First-principles data

[ωB97M-V//ωB97X-D3(BJ)] gas-phase ion-pair formation e⁻ + SiMe(NC4H8) → Si(NC4H8)⁺ + CH3⁻ + e⁻, ligand: pyrrolidino (remark: not checked against measurements): minimum energy thermochemically required for the reaction at 0 K = 9.21 eV
[r2SCAN-D4//ωB97X-D3(BJ)] gas-phase electron-impact dissociative ionization e + SiFClI2 → SiFClI⁺ + I + 2e (remark: not checked against measurements): minimum energy thermochemically required for the reaction at 0 K = 10.91 eV
[B2GP-PLYP-D3(BJ)//ωB97X-D3(BJ)] the gas-phase dissociative electron attachment e⁻ + Si(iPr)3 → Si(iPr)2⁻ + iPr (remark: not checked against measurements): minimum energy thermochemically required for the reaction at 0 K = 1.69 eV
[B2GP-PLYP-D3(BJ)//ωB97X-D3(BJ)] gas-phase dissociative ionization e⁻ + W(O)Me → WMe + O⁺ + 2 e⁻ (remark: not checked against measurements): minimum energy thermochemically required for the reaction at 0 K = 21.16 eV
[CCSD(T)//ωB97X-D3(BJ)] Cl-loss channel forming HfF⁻ in DEA to gaseous HfFCl (remark: not checked against measurements; spin-contaminated): minimum energy thermochemically required for the reaction at 0 K = 4.86 eV
[B2GP-PLYP-D3(BJ)//ωB97X-D3(BJ)] the gas-phase dissociative ionization e⁻ + WOF4(OMe2) → WF4(OMe2) + O⁺ + 2 e⁻ (remark: not checked against measurements): minimum energy thermochemically required for the reaction at 0 K = 21.30 eV
[CCSD(T)//ωB97X-D3(BJ)] gas-phase dissociative ionization e⁻ + NHMe → CH2=NH + H⁺ + 2 e⁻, parent molecule: methylaminyl radical (remark: not checked against measurements): minimum energy thermochemically required for the reaction at 0 K = 14.88 eV
[B2GP-PLYP-D3(BJ)//ωB97X-D3(BJ)] the gas-phase dissociative ionization e⁻ + RuCl2(CO)2 → RuCl(CO)2 + Cl⁺ + 2 e⁻ (remark: not checked against measurements): minimum energy thermochemically required for the reaction at 0 K = 15.70 eV
[ωB97M-V//ωB97X-D3(BJ)] electron-induced dipolar dissociation (DD) of an isolated SiH molecule into Si⁺ and H⁻ (remark: not checked against measurements): minimum energy thermochemically required for the reaction at 0 K = 10.23 eV
[B2GP-PLYP-D3(BJ)//ωB97X-D3(BJ)] gas-phase dissociative ionization e⁻ + WCl5(NHMe) → WCl4(NHMe) + Cl⁺ + 2 e⁻ (remark: not checked against measurements): minimum energy thermochemically required for the reaction at 0 K = 15.13 eV
[PBE0-D3(BJ)//ωB97X-D3(BJ)] Cl-loss channel forming Hf(NH2)2⁻ in DEA to gaseous HfCl(NH2)2 (remark: not checked against measurements): minimum energy thermochemically required for the reaction at 0 K = 5.12 eV
[r2SCAN-D4//ωB97X-D3(BJ)] the gas-phase dissociative ionization e⁻ + SbHBr2 → SbHBr + Br⁺ + 2 e⁻ (remark: not checked against measurements): minimum energy thermochemically required for the reaction at 0 K = 14.57 eV
[PBE0-D3(BJ)//ωB97X-D3(BJ)] dissociative electron capture by gaseous InCl2(NSi2H6) to form the InCl2⁻ anion and neutral NSi2H6 (remark: not checked against measurements): minimum energy thermochemically required for the reaction at 0 K = -0.16 eV
[PBE0-D3(BJ)//ωB97X-D3(BJ)] gas-phase dissociative ionization e⁻ + Zr(vinyl)Cl3 → Zr(vinyl)Cl2⁺ + Cl + 2 e⁻ (remark: not checked against measurements): minimum energy thermochemically required for the reaction at 0 K = 11.87 eV
[CCSD(T)//ωB97X-D3(BJ)] the gas-phase dissociative electron attachment e⁻ + CF3CO → CF2CO + F⁻, parent molecule: trifluoroacetyl radical (remark: not checked against measurements): minimum energy thermochemically required for the reaction at 0 K = 0.51 eV
[ωB97M-V//ωB97X-D3(BJ)] gas-phase dissociative ionization e⁻ + YH(OMe)2 → YH(OMe)⁺ + OCH3 + 2 e⁻ (remark: not checked against measurements): minimum energy thermochemically required for the reaction at 0 K = 10.63 eV
[r2SCAN-D4//ωB97X-D3(BJ)] the gas-phase ion-pair formation e⁻ + Fe(O2CH)2 → Fe(O2CH)⁺ + O2CH⁻ + e⁻ (remark: not checked against measurements): minimum energy thermochemically required for the reaction at 0 K = 8.87 eV
[PBE0-D3(BJ)//ωB97X-D3(BJ)] gas-phase dissociative ionization e⁻ + SnMe(OH) → Sn(OH) + CH3⁺ + 2 e⁻ (remark: not checked against measurements): minimum energy thermochemically required for the reaction at 0 K = 12.40 eV
[r2SCAN-D4//ωB97X-D3(BJ)] reaction HfHCl(g) + e⁻ → HfH⁺(g) + Cl⁻(g) + e⁻ (remark: not checked against measurements): minimum energy thermochemically required for the reaction at 0 K = 8.53 eV
[B2GP-PLYP-D3(BJ)//ωB97X-D3(BJ)] gas-phase ion-pair formation e⁻ + HfCl3(dmp) → HfCl3⁻ + dmp⁺ (rearranged) + e⁻, dmp: 3-dimethylaminopropyl (remark: not checked against measurements): minimum energy thermochemically required for the reaction at 0 K = 7.86 eV
[B2GP-PLYP-D3(BJ)//ωB97X-D3(BJ)] the gas-phase dissociative electron attachment e⁻ + GaH3(CO) → GaH2(CO) + H⁻ (remark: not checked against measurements): minimum energy thermochemically required for the reaction at 0 K = 2.65 eV
[PBE0-D3(BJ)//ωB97X-D3(BJ)] gas-phase dissociative ionization e⁻ + Zr(CH2Ph)Cl3 → Zr(CH2Ph)Cl2⁺ (rearranged) + Cl + 2 e⁻ (remark: not checked against measurements): minimum energy thermochemically required for the reaction at 0 K = 10.63 eV
[PBE0-D3(BJ)//ωB97X-D3(BJ)] gas-phase dissociative ionization e⁻ + WOF4(NHMe2) → WOF3(NHMe2) + F⁺ + 2 e⁻ (remark: not checked against measurements): minimum energy thermochemically required for the reaction at 0 K = 22.29 eV
[PBE0-D3(BJ)//ωB97X-D3(BJ)] the gas-phase ion-pair formation e⁻ + SnH2(tBu) → SnH2⁻ + tBu⁺ + e⁻ (remark: not checked against measurements): minimum energy thermochemically required for the reaction at 0 K = 6.81 eV